First-principles data

| Formula | System | Theory | Remark | Root-mean-square deviation of the formation energy from its site average, charge -1 [eV] |
|---|---|---|---|---|
| O-site F in amorphous Ga-Zn mixed oxide ([Ga]:[Zn] = 1:2) | EF − E_CBM = 0, vs. ½F₂ and ½O₂ | HSE06 (relaxed in HSE06) | a learned potential made the glass; not checked against measurements; some of its traps are shallow in r2SCAN, and may ionise in a larger cell | 0.45 |